DFT results

BaSnPoO6 (P312); r²SCAN shifted to the HSE06 gap; refractive index for 589 nm light polarised normal to the c axis 1.98; index of refraction along c at a wavelength of 589 nm 1.92
CdBeTe2 (Pna21); r²SCAN+rVV10 shifted to the HSE06 gap; index of refraction along a at a wavelength of 589 nm 2.83; refractive index for 589 nm light polarised parallel to the b-axis 2.91; index of refraction along c at a wavelength of 589 nm 2.90
Sr5Ge2P6 (Pbam); r²SCAN+rVV10 shifted to the HSE06 gap; index of refraction along a at a wavelength of 589 nm 3.29; refractive index for 589 nm light polarised parallel to the b-axis 3.24; index of refraction along c at a wavelength of 589 nm 3.24
MgCoSi2O6 orthopyroxene; r²SCAN+U shifted to the HSE06 gap; index of refraction along a at a wavelength of 589 nm 1.71; refractive index for 589 nm light polarised parallel to the b-axis 1.71; index of refraction along c at a wavelength of 589 nm 1.70
Y2MnO2Se2 (C2/m); r²SCAN shifted to the HSE06 gap; 589 nm index of refraction with vibration direction approximately normal to (100) 2.42; refractive index for 589 nm light polarised parallel to the b-axis 2.65; refractive index (589 nm, 4° from c) 2.68
C4H8O2S2 (P21/c); r²SCAN+rVV10 shifted to the HSE06 gap; refractive index for 589 nm light polarised parallel to the b-axis 1.69; real part of the refractive index at 589 nm with the electric field 44° off the a axis 1.71; refractive index (589 nm, 15° from c) 1.79
AgRhSe2 (R-3m); r²SCAN shifted to the HSE06 gap; refractive index for 589 nm light polarised normal to the c axis 4.45; index of refraction along c at a wavelength of 589 nm 4.48
AcAl2AmO6 (P42/ncm); r²SCAN shifted to the HSE06 gap; refractive index for 589 nm light polarised normal to the c axis 2.21; index of refraction along c at a wavelength of 589 nm 2.20
RbSrVCl6 (P312); r²SCAN+U+rVV10 shifted to the HSE06 gap; refractive index for 589 nm light polarised normal to the c axis 1.68; index of refraction along c at a wavelength of 589 nm 1.66
CmSiBO5 (P31); r²SCAN shifted to the HSE06 gap; refractive index for 589 nm light polarised normal to the c axis 1.77; index of refraction along c at a wavelength of 589 nm 1.79
KGdCdTe3 (Cmcm); r²SCAN+rVV10 shifted to the HSE06 gap; index of refraction along a at a wavelength of 589 nm 2.98; refractive index for 589 nm light polarised parallel to the b-axis 2.77; index of refraction along c at a wavelength of 589 nm 2.93
Bi2Se2IBr (P3m1); r²SCAN shifted to the HSE06 gap with spin–orbit coupling; refractive index for 589 nm light polarised normal to the c axis 3.75; index of refraction along c at a wavelength of 589 nm 3.53